Calculated properties

Se₄TaW (Pmmn, No. 59)
functional: PBE+D3(BJ)
remark: doubtful
DOS within ~0.4 eV of E_F: 0.452 states/eV per atom

Nb₂O₈TaW (Cmm2, No. 35)
functional: DFT (PBE)
DOS within ~0.4 eV of E_F: 0.405 states/eV per atom

Mo₂W (P-3m1, No. 164), Cr substitutional on W (Cr_W), 1 out of 9
functional: DFT (PBEsol)
DOS within ~0.4 eV of E_F: 0.627 states/eV per atom

C₂SiW (P3m1, No. 156), neutral C monovacancy (V_C) (next to 4 W), 32-atom host supercell
functional: r2SCAN meta-GGA
DOS within ~0.4 eV of E_F: 0.269 states/eV per atom

IrSi₄Ti₃ (Pm, No. 6), Bi substitutional on Si (Bi_Si) (site 4 of 4), 6.25% Bi-doped
functional: r²SCAN+D3(BJ)-ATM
DOS within ~0.4 eV of E_F: 0.523 states/eV per atom

IrMo (R-3m, No. 166)
functional: DFT (PBEsol)
DOS within ~0.4 eV of E_F: 0.816 states/eV per atom

BaSrZn2Ge2 (P-6m2), neutral Ba vacancy, 24-atom cell
functional: DFT (PBE)
DOS within ~0.4 eV of E_F: 0.415 states/eV per atom

NiAs-type TiAs (P63/mmc), (11-20) surface, 9.0 Å film
functional: DFT-LDA
DOS within ~0.4 eV of E_F: 0.807 states/eV per atom

Ti2NbCN2 (P3m1)
functional: DFT (PBEsol)
DOS within ~0.4 eV of E_F: 0.401 states/eV per atom

MnTe2 (Pa-3), As substituting for Te, 1 in 16
functional: DFT (PBEsol)
remark: not the ground state
DOS within ~0.4 eV of E_F: 0.934 states/eV per atom
spin polarization P close to the Fermi level: -35.75 %
net spin magnetic moment per cell: 20.43 μB
max. atomic spin moment m_s: 2.970 μB

LaRhAs (I41md), Si substituting for As, 10% Si
functional: revTPSS
DOS within ~0.4 eV of E_F: 0.595 states/eV per atom

Co₃RuSi₄ (R3, No. 146), neutral Ru monovacancy (V_Ru), 32-atom host supercell
functional: DFT (PBEsol)
remark: doubtful
DOS within ~0.4 eV of E_F: 0.472 states/eV per atom
spin polarization P close to the Fermi level: -8.75 %

RuCuAl4 (I422)
functional: TPSS
DOS within ~0.4 eV of E_F: 0.485 states/eV per atom

Sn3SbAs2 (Immm)
functional: DFT (PBE)
DOS within ~0.4 eV of E_F: 0.450 states/eV per atom
directionally averaged bare plasma frequency: 7.842 eV
bulk resistivity × MFP, directional mean: 10.42 10⁻¹⁶ Ω m²

NbWS2Se2 (P3m1), Cl substituting for Se (next to 3 Nb), 25% Cl
functional: DFT-LDA
DOS within ~0.4 eV of E_F: 0.201 states/eV per atom

Pd₃Pt₂Si₈Ti₃ (Pm, No. 6), neutral Pt monovacancy (V_Pt) (11-fold site), 32-atom host supercell
functional: DFT (PBEsol)
DOS within ~0.4 eV of E_F: 0.510 states/eV per atom